Calculated properties

compound  symmetry  system  method  theoretical bandgap [eV]  lab value
rock-salt gallium nitride  -  -  MN12-SX  2.08  GaN (hexagonal): band gap = 3.4 eV (298 K, direct, approximate)
trigonal Ba3Mg2Cu2Bi4  P-3m1, no. 164  biaxially strained by +1% in the (0001) plane  HSE06  0.50  -
CaRuC  P4/nmm  at 1.5 GPa  HSE06  0.00  -
cubic Ba2IrO6  Fm-3m, no. 225  biaxially strained by +4.5% in the (110) plane  HISS  0.00  -
tetragonal Mn2AlGa  P4/mmm, no. 123  -  PBEsol+DMFT  0.00  -
Bi5As4Te  Immm  at 3 GPa  PBEsol  0.00  -
monoclinic TiPt2Se5Te  Cm, no. 8  -  r2SCANh  0.67  -
CrRh4  I4/m  -3% biaxial strain in the (001) plane, other dimensions held  MS-B86bl  0.00  -
La2Pd2Tl  P4/mbm  at 4.5 GPa  PBEsol  0.00  -
Y3Pd2Al7  R-3m  +2% uniaxial strain along [0001], other dimensions held  r2SCAN  0.00  -
rhombohedral Al2NO  R-3m, no. 166  -  LDA  0.00  -
monoclinic Mo5Ni2  C2/m, no. 12  at 3 GPa  PBEsol  0.00  -
Cd4SnSe5  I-4  on the lattice of Cd4ZnSe5  HSE06  1.84  -
monoclinic CuBSSe  Cc, no. 9  -  M05-2X  4.83  -
tetragonal K2Mg2SbBi  I-4m2, no. 119  -  rSCAN  1.27  -
rhombohedral In7Te10  R32, no. 155  at 6 GPa  CAM-B3LYP  4.10  -